{"compound": "PbMgSSe", "space_group": "No. 160", "method": "rev-vdW-DF2", "volume [Å³ per atom]": 29.7}